Computed values

free-standing (101) slab of tetragonal (P42/nmc) HfO₂ with 5 cation layers, hkl in the 3.6 × 3.6 × 5.2 Å cell setting, 4 H₂O/45 Å² adsorbed on each face | r²SCAN+rVV10 (remark: not checked against measurements; it may have no barrier to the lower form; some molecules are loosely bound and turn easily; sensitive to the arrangement of H; only metastable; the k-mesh can miss a band edge) | ionisation energy (face with the higher vacuum level): 5.90 eV | ionisation energy (face with the lower vacuum level): 5.66 eV | electron affinity (face with the higher vacuum level): 1.20 eV | electron affinity (face with the lower vacuum level): 0.96 eV | theoretical band gap (counting any surface states): 4.71 eV
a free-standing (001) film of 6 cation layers cut from antipolar orthorhombic (Pbca) Hf0.5Zr0.5O2, indexed on a 10.0 × 5.2 × 5.1 Å cell, Hf and Zr in alternate planes, in-plane lattice relaxed, with areas as cut, bare | one-shot HSE06 on r²SCAN+rVV10 orbitals and geometries (remark: not checked against measurements; the k-mesh can miss a band edge) | ionisation energy (mean of both faces): 7.82 eV | electron affinity (mean of both faces): 2.72 eV | theoretical band gap (counting any surface states): 5.11 eV
isolated slab with 4 metal-atom layers built from bulk P21/c ZrO₂ in the (1̄01) orientation, adsorbate-free | HSE06 on r²SCAN+rVV10 geometries (remark: not checked against measurements; the film left that phase as it relaxed, and what it became depends on the search; the k-mesh can miss a band edge) | ionisation energy (mean of both faces): 7.30 eV | electron affinity (mean of both faces): 1.96 eV | theoretical band gap (counting any surface states): 5.35 eV